Simulation summary

At the transition-state theory on rev-vdW-DF2//r2SCAN+rVV10 level, the reaction MoOCl4 → MoOCl4* (between the inhibitors) at a full inhibitor layer of butanal (bound by butanal → C4H7O* + ½ H2; 5.9 per nm²), less one molecule per cell, on clean molybdenum (110) surface (A = 1.54 nm², P = 10 Pa) (remark: not checked against measurements; from a constrained structure, not a true saddle; other bonds change too; the top may be a constrained point on the way into the layer; with estimated vibrations) shows a log10 of the reverse rate constant in s⁻¹ at 400 °C of 6.9.

At the transition-state theory on r2SCAN+rVV10 level, the reaction HfCl4 → HfCl3* + Cl* at a full inhibitor layer of acetylacetone (enol) (bound by Hacac → C5H7O2* + ½ H2; 3.4 per nm²), less one molecule per cell, on bare TiN(100) (1.78 nm² cell, gas at 10 Pa) (remark: not checked against measurements; from a constrained structure, not a true saddle; the rate leaves out the wait in a deeper state, so may be far too fast; the top may be a constrained point on the way into the layer; with estimated vibrations) shows a log10 of the reverse rate constant in s⁻¹ at 250 °C of -5.6 and a decadic logarithm of the reaction probability per incident molecule at 250 °C of 0.0.

According to transition-state theory on optB88-vdW//r2SCAN+rVV10, the reaction [C4H10O3P]* + MoO2Cl2 → Cl* + [C4H10O3P]MoO2Cl* at a full inhibitor layer of butylphosphonic acid (bound by BuPO3H2 → PC4H10O3* + ½ H2; 5.4 per nm²) on clean copper (111) surface (A = 1.48 nm², P = 10 Pa) (remark: not checked against measurements; a chelated product may be lower; a higher saddle may lie on the way; from a constrained structure, not a true saddle; the top may be a constrained point on the way into the layer; with estimated vibrations) has a log10 of the reverse rate constant in s⁻¹ at 400 °C of 1.7.

According to transition-state theory on rev-vdW-DF2//r2SCAN+rVV10, the reaction MoCp2H2 → C10H11Mo* + H* (by C-H scission; MoCp2H2 = bis(cyclopentadienyl)dihydridomolybdenum) at a full inhibitor layer of acetic acid (bound by AcOH → C2H3O2* + ½ H2; 7.4 per nm²), less one molecule per cell, on clean tungsten (110) surface (A = 1.48 nm², P = 10 Pa) (remark: not checked against measurements; a higher saddle may lie on the way; a product has no bond to the surface, and might desorb; with estimated vibrations) has a log10 of the reverse rate constant in s⁻¹ at 250 °C of -4.0.